First-principles data

According to r2SCAN+rVV10, amorphous Te58As42 (remark: a learned potential made the glass; this method failed its lab check; its conductivities tend to be low) has a κ_AF(100 K) of 0.124 W/mK, a κ_AF(150 K) of 0.129 W/mK, a κ_AF(200 K) of 0.131 W/mK, a κ_AF(250 K) of 0.131 W/mK, a κ_AF(400 K) of 0.132 W/mK and a κ_AF(500 K) of 0.133 W/mK.